| compound | space group | functional | remark | ΔH_mix relative to V₃Sn (Pm3̄n) and V₃Al (Pm3̄n) [meV atom⁻¹] |
|---|---|---|---|---|
| V6AlSn | Pm-3 | optB88-vdW | doubtful: it includes the strain energy of another functional's geometry | 4.375 |